Within HSE06 hybrid DFT, monoclinic BiTbTl<sub>2</sub>Se<sub>4</sub> (#10) (remark: 4f levels left out) is found to have a calculated E<sub>gap</sub> of 0.90 eV.
tetragonal AlGaCdTe<sub>4</sub> (#82) was studied in r2SCAN shifted to the HSE06 gap with spin–orbit coupling, where its long-wavelength refractive index equals 2.82, its ε<sub>∞</sub> equals 7.93, its optical constant n at 589 nm equals 3.24, its long-wavelength Δn equals 0.009, its birefringence (λ = 589 nm) equals 0.066 and its E<sub>onset</sub> (direct absorption, α = 1/μm) equals 1.99 eV.
Within r2SCAN meta-GGA, tetragonal PdMnYSi<sub>2</sub> (#119) is found to have a plasma frequency of 2.40 eV, a Fermi velocity v<sub>F</sub> (rms) of 3.44 ×10⁵ m/s, a λ × ρ<sub>0</sub> of 31.2 ×10⁻¹⁶ Ω m², a ħω_p,min of 2.24 eV, a max. plasma freq. of 2.70 eV and a product of bulk resistivity and mean free path (ρ<sub>0λ</sub>) along the optimal axis of 24.5 ×10⁻¹⁶ Ω m².
Within r2SCAN meta-GGA, rhombohedral Rh<sub>7</sub>La<sub>3</sub>Ge<sub>2</sub> (#166) is found to have an unscreened Drude plasma frequency ħω_p of 2.87 eV, a smallest principal Drude plasma energy ħω_p of 2.56 eV, an energy of the lowest-lying plasmon of 10.53 eV, a quasi-static Q<sub>LSPR</sub> (−ε<sub>1</sub>/ε<sub>2</sub>) at 633 nm of 0.23, a fraction of incident sunlight absorbed by an opaque specimen of 38 % and a visible light transmission (VLT) through a 10 nm film of 21 %.
Within r2SCAN meta-GGA, trigonal Cu<sub>2</sub>YbLiP<sub>2</sub> (#164) is found to have a density of states at the Fermi level of 0.69 per eV per atom.
tetragonal Sn<sub>2</sub>LaSb (#123) was studied in r2SCAN+rVV10, where its real part of the dielectric function at 633 nm equals -13 and its ε″(633 nm) equals 19.
Within r2SCAN+rVV10, Nb2PdTe5 (C2/m) is found to have a Pd 4d PDOS per atom integrated over occupied states of 9.3, a centroid of the occupied Pd 4d PDOS (E<sub>F</sub> = 0) of -2.97 eV, a Nb 4d PDOS per atom integrated over occupied states of 4.3, a centroid of the occupied Nb 4d PDOS (E<sub>F</sub> = 0) of -2.46 eV, a Te 5s PDOS per atom integrated over occupied states of 1.8 and a centroid of the occupied Te 5s PDOS (E<sub>F</sub> = 0) of -11.45 eV.
Within r2SCAN meta-GGA, CaRhPd2In4 (R-3m) is found to have a CIELAB lightness of 78, an a* coordinate in CIELAB color space of 2, a yellowness (b*) of 14 and a C*<sub>ab</sub> of 14.
Within r2SCAN meta-GGA, monoclinic Zr<sub>3</sub>Cu<sub>2</sub>Tl<sub>2</sub>S<sub>8</sub> (#12) is found to have a volume per atom of 22.6 A^3/atom.
Within r2SCAN+rVV10, monoclinic AuTeSe (#13) is found to have a density of states at the Fermi level of 0.20 per eV per atom.
Within r2SCAN meta-GGA, triclinic Nb<sub>3</sub>Ti<sub>2</sub>Hf (#2) is found to have a resistivity–mean free path product along the worst axis of 14.1 ×10⁻¹⁶ Ω m².
Within r2SCAN meta-GGA, hexagonal Cu<sub>2</sub>Ca<sub>2</sub>SbP (#187) is found to have a fraction of incident sunlight absorbed by an opaque specimen of 58 %, a visible light transmission (VLT) through a 10 nm film of 20 %, a spectral extent of optical hyperbolicity of 0.00 eV and an average interband ε₂ between 800 and 2500 nm of 0.36.